a shorted capacitor of polar (Pca21) Hf0.5Zr0.5O2 (001) between Ir(110) electrodes, 8 cation planes thick, ordered alloy, fcc Ir strained to fit the film, abrupt single-domain model, polarization counted from cubic fluorite
functional: r2SCAN+rVV10
remark: not checked against measurements
out-of-plane polarization at the film center normalized to the bulk value: 106 %

bare Cu(111), reaction Hf(NMe2)4 → C8H23HfN4* + H* (by C-H scission; Hf(NMe2)4 = tetrakis(dimethylamido)hafnium) at a full inhibitor layer of ethanol (bound by EtOH → C2H5O* + ½ H2; 4.7 per nm²), less one molecule per cell,, 1.48 nm² cell, gas at 10 Pa
functional: transition-state theory on rev-vdW-DF2//r2SCAN+rVV10
remark: not checked against measurements; from a constrained structure, not a true saddle; the inhibitors move aside, over an unknown barrier; with estimated vibrations
log10 of the rate constant from the adsorbed state in s⁻¹ at 250 °C: 2.2

(30-34)-twin boundary in WC-prototype MoP
functional: RPBE
remark: not checked against measurements
work of separation into two free surfaces: 2.63 J m-2

isolated Ga atom dissolved in bond-switching-generated amorphous SiO2 of standard density, q = +1, mean over supercells
functional: r²SCAN
remark: not checked against measurements; the glass is a bond-switching model
migration energy barrier to a distance of 10 Å, referenced to the lowest site: 0.62 eV

graphite(0001), one impact of a neutral 30 eV Ar atom, incident along the normal, on a line that passes 0.08 Å from C at the top and 1.36 Å from C at the top, slab at 0 K
functional: r2SCAN molecular dynamics
remark: not checked against measurements; one trajectory, not a mean
Ar kinetic energy after reflection: 7.39 eV
ratio of outgoing to incoming kinetic energy for scattered argon: 24.6 %
Ar reflection angle (from the surface normal): 1 deg
θ_scat of reflected Ar (measured from the incident direction): 179 deg

C6H6/Mo(110) adsorption system
functional: RPBE//rev-vdW-DF2
remark: the same calculation in rev-vdW-DF2 missed its lab check
ΔE_ads (negative for stable adsorption): -0.94 eV
E_form using CH4 gas and H2 gas as references: 6.06 eV

the reaction Ni(tmeda)Cl* → NiCl* + tmeda* on Ni/Si-terminated NiSi(111), tmeda: tetramethylethylenediamine
functional: optB88-vdW//rev-vdW-DF2
remark: this method puts whole depositions too far uphill
reaction energy at infinite separation of the adsorbed species: -0.17 eV

the reaction SiH(CH3)3* → SiH(CH3)2* + CH3* on Ru(0001) precovered with 11.8 Si per nm², 1.02 nm² cell
functional: optB88-vdW//rev-vdW-DF2
remark: the same calculation in rev-vdW-DF2 missed its lab check on clean surfaces' barriers; the surface itself rearranges; the layer rearranges into a lower form than its reference; the barrier may be too high, as the path starts above the reactants' lowest state; counts from the reactant's rearranged layer; the top may be too high, as its layer is in a higher form than the reactant's
activation energy from the adsorbed reactant: 1.52 eV